DFT results

SiGe (space group F-43m) doped with 7.3×10²⁰ cm⁻³ Al occupying 3.12% of the Ge sublattice, ordered alloy, periodically repeated neutral dopants, lattice constants fixed at the undoped r2SCAN values, no SOC by r2SCAN meta-GGA (remark: not checked against measurements) → Fermi level position below the valence band maximum 0.283 eV, E_C − E_F 1.009 eV